LiMnNiSi (F-43m, cubic), pair: Li Mn
functional: PET-OMATPES, in a cluster expansion on structures that the potential relaxed and DFT didn't
disordering temperature by a learned potential's cluster expansion: 840 K
share of antisites at 1000 K by a learned potential's cluster expansion: 23.8 %
ordering energy by a learned potential's cluster expansion: 25 meV per atom

Mg3CrN4 (Pmn21, orthorhombic), pair: Cr Mg
functional: PET-OMATPES, in a cluster expansion on structures that the potential relaxed and DFT didn't
remark: or higher
disordering temperature by a learned potential's cluster expansion: 4000 K
temperature of full disorder by a learned potential's cluster expansion: 4000 K

NaThReH6 (F-43m, cubic), pair: Na Th
functional: PET-MAD, in a cluster expansion on structures that the potential relaxed and DFT didn't
disordering temperature by a learned potential's cluster expansion: 1696 K
temperature of full disorder by a learned potential's cluster expansion: 1812 K
share of antisites at 1000 K by a learned potential's cluster expansion: 0.0 %
ordering energy by a learned potential's cluster expansion: 49 meV per atom

Cu2CoMnS4 (I-4), pair: Co Mn
functional: PET-OMATPES, in a cluster expansion on structures that the potential relaxed and DFT didn't
disordering temperature by a learned potential's cluster expansion: 277 K
temperature of full disorder by a learned potential's cluster expansion: 289 K
share of antisites at 1000 K by a learned potential's cluster expansion: 50 %
ordering energy by a learned potential's cluster expansion: 5 meV per atom

FeSeS (P21/c, monoclinic), pair: S Se
functional: PET-OMATPES, in a cluster expansion on structures that the potential relaxed and DFT didn't
disordering temperature by a learned potential's cluster expansion: 352 K
temperature of full disorder by a learned potential's cluster expansion: 364 K
share of antisites at 1000 K by a learned potential's cluster expansion: 50 %
ordering energy by a learned potential's cluster expansion: 15 meV per atom

RuSeS (P213), pair: S Se
functional: PET-MAD, in a cluster expansion on structures that the potential relaxed and DFT didn't
disordering temperature by a learned potential's cluster expansion: 336 K
temperature of full disorder by a learned potential's cluster expansion: 351 K
share of antisites at 1000 K by a learned potential's cluster expansion: 50 %
ordering energy by a learned potential's cluster expansion: 15 meV per atom

Sr2NbMoO6 (P21/c), pair: Mo Nb
functional: PET-OMATPES, in a cluster expansion on structures that the potential relaxed and DFT didn't
disordering temperature by a learned potential's cluster expansion: 1640 K
temperature of full disorder by a learned potential's cluster expansion: 1710 K
share of antisites at 1000 K by a learned potential's cluster expansion: 1.9 %
ordering energy by a learned potential's cluster expansion: 18 meV per atom

Cs2RbNpO5 (Cmcm, orthorhombic), pair: Cs Rb
functional: PET-OMATPES, in a cluster expansion on structures that the potential relaxed and DFT didn't
disordering temperature by a learned potential's cluster expansion: 66 K
temperature of full disorder by a learned potential's cluster expansion: 239 K
share of antisites at 1000 K by a learned potential's cluster expansion: 65.3 %
ordering energy by a learned potential's cluster expansion: 1 meV per atom